DFT results

We ran r²SCAN on Rh impurity in molybdenum mononitride (MoN) [No. 62] (rich limits set by the pure elements or spontaneous vacancies, ignoring other compounds) (remark: this method missed its lab check; the perfect host can distort, which makes this less sure; this route is in doubt) and found that its equilibrium activation energy for diffusion by the Mo vacancy mechanism, relative to its most stable site (Mo-rich limit) is 3.19 eV and its activation energy for Mo-vacancy-mediated diffusion at equilibrium under N-rich conditions, referenced to the most stable site is 2.16 eV.

We ran optB86b-vdW on r2SCAN geometries on La impurity in molybdenum monocarbide (MoC) [No. 187] (rich limits set by the pure elements or spontaneous vacancies, ignoring other compounds) (remark: the same calculation in r2SCAN missed its lab check; this route is in doubt) and found that its equilibrium activation energy for diffusion by the Mo vacancy mechanism, relative to its most stable site (Mo-rich limit) is 7.74 eV and its activation energy for Mo-vacancy-mediated diffusion at equilibrium under C-rich conditions, referenced to the most stable site is 7.29 eV.